HSE06 predicts that tetragonal Nb2Pd intermetallic (P4/nmm) has a density of states within about 0.2 eV of the Fermi energy of 0.641 states/eV per atom. LDA gives orthorhombic W2Ru5Ni intermetallic (Amm2) (+2% equibiaxial strain in (001)) (remark: doubtful: the average over energy may be far from the value at the Fermi level itself, and can even change the other way) a density of states within about 0.2 eV of the Fermi energy of 0.761 states/eV per atom. HSE06 predicts that tetragonal Ti3Au2In intermetallic (P4/mmm) has a density of states within about 0.2 eV of the Fermi energy of 0.510 states/eV per atom and a degree of spin polarisation around EF of 6.78 %. AM05 predicts that BaSrMg2Si2 (P4mm) (-3.6% uniaxial strain along [100]) has a density of states within about 0.2 eV of the Fermi energy of 0.110 states/eV per atom. HSE06 predicts that hexagonal niobium aluminum nitride Nb2AlN (P6_3/mmc) (+1.2% equibiaxial strain in (10-10)) has a density of states within about 0.2 eV of the Fermi energy of 0.224 states/eV per atom, an energy relative to the unstrained structure of 4.890 meV atom⁻¹ and an average in-plane stress (σxx + σyy)/2 (tensile > 0) of 4.508 GPa. vdW-DF3-opt1 gives tetragonal Mg4ZrAg5 intermetallic (P4/mmm) ((110) biaxial strain, ε∥ = +1%, ε⊥ = 0) a density of states within about 0.2 eV of the Fermi energy of 0.492 states/eV per atom. r²SCAN predicts that B2 RhAl ((001) biaxial strain, ε∥ = +1.5%, ε⊥ = 0) has a density of states within about 0.2 eV of the Fermi energy of 0.304 states/eV per atom, a mean Fermi velocity ⟨vF⟩ of 5.325 10⁵ m/s, an energy relative to the unstrained structure of 8.608 meV atom⁻¹ and an average in-plane stress (σxx + σyy)/2 (tensile > 0) of 6.952 GPa. PBEsol predicts that tetragonal CaMn2Sn2 intermetallic (I4/mmm) (remark: not the ground state) has a density of states within about 0.2 eV of the Fermi energy of 0.663 states/eV per atom, a degree of spin polarisation around EF of -34.54 % and a maximum local spin moment of 2.513 Bohr magnetons. PBEsol+SOC predicts that tetragonal titanium cobalt germanide TiCo4Ge3 (I4/mmm) has a density of states within about 0.2 eV of the Fermi energy of 0.888 states/eV per atom, a maximum local spin moment of 0.730 Bohr magnetons and a max. abs. orbital moment on a single atom of 0.035 Bohr magnetons. r²SCAN gives L12 TiIr3 (under 2 GPa pressure) a density of states within about 0.2 eV of the Fermi energy of 0.650 states/eV per atom, a mean Fermi velocity ⟨vF⟩ of 4.924 10⁵ m/s, a Voigt–Reuss–Hill shear modulus of 189.4 GPa, an E_VRH of 476.8 GPa, an elastic stiffness coefficient c11 of 491.4 GPa and an elastic stiffness coefficient c12 of 247.8 GPa. PBEsol predicts that LaPtPd2Ga2 (Cmmm) (-2.4% biaxial strain in the (010) plane) has a density of states within about 0.2 eV of the Fermi energy of 0.477 states/eV per atom, an energy relative to the unstrained structure of 18.25 meV atom⁻¹ and an average in-plane stress (σxx + σyy)/2 (tensile > 0) of -7.028 GPa. r²SCAN predicts that Pb2CuWO6 (Fm-3m) has a density of states within about 0.2 eV of the Fermi energy of 0.209 states/eV per atom, a degree of spin polarisation around EF of -100 % and a maximum local spin moment of 0.683 Bohr magnetons.